DFT results

- Cd4Bi2O (I4/mmm), on the lattice of Ca4Bi2O: DFT-r2SCAN average nearest-neighbour interatomic distance 2.689 Å, Cd-site bond distance averaged over the first neighbor shell 2.444 Å
- Ba3O9Y4 (R3, no. 146), +2.4% biaxial strain in the (0001) plane, other dimensions held: DFT-PBEsol average nearest-neighbour interatomic distance 2.330 Å, shortest Y–neighbor distance in the first coordination shell 2.221 Å, maximum first-shell Y–neighbour separation r_max 2.473 Å
- PdCuSn4 (P4/mmm), on the lattice of PdAgSn4: DFT-r2SCAN average nearest-neighbour interatomic distance 2.859 Å, mean bond length between the Cu site and its 8 nearest neighbours 2.857 Å
- Fe3GeO4 (I-42m, no. 121), on the lattice of Cu3GeO4: DFT-r2SCAN average nearest-neighbour interatomic distance 1.866 Å, mean bond length between the Fe site and its 4 nearest neighbours 2.041 Å
- CdHgSTe (P3m1, no. 156), +1.5% biaxial strain in the (11-20) plane, other dimensions held: DFT-r2SCAN average nearest-neighbour interatomic distance 2.664 Å, shortest Hg–neighbor distance in the first coordination shell 2.597 Å, maximum first-shell Hg–neighbour separation r_max 2.812 Å
- NbV2W9 (Immm, no. 71), +5.4% shear strain between [010] and [001]: DFT-r2SCAN average nearest-neighbour interatomic distance 2.637 Å, shortest W–neighbor distance in the first coordination shell 2.622 Å, maximum first-shell W–neighbour separation r_max 3.211 Å
- Cu3Ti-type Cu3Sn, +2.4% uniaxial strain along [010], other dimensions held: DFT-r2SCAN average nearest-neighbour interatomic distance 2.627 Å, shortest Cu–neighbor distance in the first coordination shell 2.595 Å, maximum first-shell Cu–neighbour separation r_max 2.998 Å
- Hf3LiO6 (Cm, no. 8), on the lattice of LiTi3O6: DFT-r2SCAN average nearest-neighbour interatomic distance 1.946 Å, mean bond length between the Hf site and its 6 nearest neighbours 2.046 Å
- PdTa (P4/nmm, no. 129), +2% uniaxial strain along [100], other dimensions held: DFT-r2SCAN average nearest-neighbour interatomic distance 2.716 Å, shortest Ta–neighbor distance in the first coordination shell 2.716 Å, maximum first-shell Ta–neighbour separation r_max 3.357 Å
- YbAu3B2 (P6/mmm), on the lattice of YbRh3B2: DFT-r2SCAN average nearest-neighbour interatomic distance 2.280 Å, mean bond length between the Au site and its 4 nearest neighbours 2.155 Å
- Fe2N3NaSr2 (C2/c, no. 15), -4.5% uniaxial strain along [100], other dimensions held: DFT-r2SCAN average nearest-neighbour interatomic distance 2.103 Å, shortest Fe–neighbor distance in the first coordination shell 1.854 Å, maximum first-shell Fe–neighbour separation r_max 1.917 Å
- CoZn3 (I4/mmm), on the lattice of CoNi3: DFT-PBEsol average nearest-neighbour interatomic distance 2.440 Å, mean bond length between the Zn site and its 12 nearest neighbours 2.448 Å
- NNi8 (Fm-3m, no. 225), +1.5% uniaxial strain along [001], other dimensions held: DFT-PBEsol average nearest-neighbour interatomic distance 1.989 Å, shortest N–neighbor distance in the first coordination shell 1.836 Å, maximum first-shell N–neighbour separation r_max 1.846 Å
- GaAlBP3 (Cm), on the lattice of GaAlBAs3: DFT-HSE06 average nearest-neighbour interatomic distance 2.197 Å, P-site bond distance averaged over the first neighbor shell 2.243 Å
- Dy2S2Te (I4/mmm, no. 139), on the lattice of Ce2S2Te: DFT-PBEsol average nearest-neighbour interatomic distance 2.851 Å, mean bond length between the Dy site and its 4 nearest neighbours 2.645 Å
- Se2Sn3Te4 (P-6m2, no. 187), on the lattice of Mo3Se2Te4: r2SCAN+rVV10 average nearest-neighbour interatomic distance 2.920 Å, mean bond length between the Sn site and its 6 nearest neighbours 2.948 Å
- CuMgAlSe3 (Cm), on the lattice of CuCdAlSe3: DFT-HSE06 average nearest-neighbour interatomic distance 2.437 Å, mean bond length between the Mg site and its 4 nearest neighbours 2.591 Å
- Pb3Mg3SSe5 (P3m1), +1.5% shear strain between [0001] and [1-100]: DFT-HSE06 average nearest-neighbour interatomic distance 2.819 Å, shortest Pb–neighbor distance in the first coordination shell 2.965 Å, maximum first-shell Pb–neighbour separation r_max 3.075 Å
- GeInP (R3m, no. 160): DFT-r2SCAN average nearest-neighbour interatomic distance 2.647 Å, length of lattice vector a 3.616 Å, c 18.38 Å
- FePd2Rh (P4/mmm, no. 123), spins up-up-down: DFT-PBEsol average nearest-neighbour interatomic distance 2.668 Å
- cubic perovskite silver tantalate, on the lattice of KTaO3: DFT-HSE06 average nearest-neighbour interatomic distance 2.158 Å, mean bond length between the Ag site and its 12 nearest neighbours 2.819 Å
- AgCoLa2 (P2_1/m, no. 11), +1.5% uniaxial strain along [010], other dimensions held: DFT-r2SCAN average nearest-neighbour interatomic distance 2.730 Å, shortest La–neighbor distance in the first coordination shell 2.564 Å, maximum first-shell La–neighbour separation r_max 3.007 Å
- CrN5Zr4 (R-3m, no. 166), +3.6% uniaxial strain along [0001], other dimensions held: DFT-PBEsol average nearest-neighbour interatomic distance 2.240 Å, shortest N–neighbor distance in the first coordination shell 2.140 Å, maximum first-shell N–neighbour separation r_max 2.306 Å
- Sb8Se5STe6 (Cm), +3% uniaxial strain along [100], other dimensions held: r2SCAN+D3(BJ) average nearest-neighbour interatomic distance 2.850 Å, shortest Se–neighbor distance in the first coordination shell 2.716 Å, maximum first-shell Se–neighbour separation r_max 2.934 Å
- RbSeO4 (P-1), on the lattice of KSeO4: DFT-PBEsol average nearest-neighbour interatomic distance 1.782 Å, mean bond length between the Rb site and its 6 nearest neighbours 2.791 Å
- BaCaO6Ti2 (P4mm, no. 99), on the lattice of CaPbTi2O6: DFT-r2SCAN (remark: doubtful) average nearest-neighbour interatomic distance 2.019 Å
- ZrB12 (Fm-3m), +2.4% biaxial strain in the (111) plane, other dimensions held: DFT-r2SCAN average nearest-neighbour interatomic distance 1.790 Å, shortest Zr–neighbor distance in the first coordination shell 2.772 Å, maximum first-shell Zr–neighbour separation r_max 2.807 Å
- NiP3Si2 (Imm2, no. 44), +3% uniaxial strain along [001], other dimensions held: DFT-r2SCAN average nearest-neighbour interatomic distance 2.233 Å, shortest Si–neighbor distance in the first coordination shell 2.273 Å, maximum first-shell Si–neighbour separation r_max 2.295 Å
- Co6Ga4LiZn (I4/mmm, no. 139), +1% biaxial strain in the (100) plane, other dimensions held: DFT-r2SCAN average nearest-neighbour interatomic distance 2.434 Å, shortest Li–neighbor distance in the first coordination shell 2.474 Å, maximum first-shell Li–neighbour separation r_max 2.853 Å
- Al3Mg (I4/mmm, no. 139), on the lattice of VAl3: DFT-r2SCAN average nearest-neighbour interatomic distance 2.646 Å, mean bond length between the Mg site and its 12 nearest neighbours 2.737 Å
- Ca4CdNi4 (C2/m, no. 12), on the lattice of Ca4Ni4Ga: DFT-r2SCAN average nearest-neighbour interatomic distance 2.584 Å, mean bond length between the Cd site and its 4 nearest neighbours 2.540 Å
- AsIn6P3Sb2 (P3m1, no. 156), +2% uniaxial strain along [0001], other dimensions held: DFT-r2SCAN average nearest-neighbour interatomic distance 2.636 Å, shortest P–neighbor distance in the first coordination shell 2.576 Å, maximum first-shell P–neighbour separation r_max 2.639 Å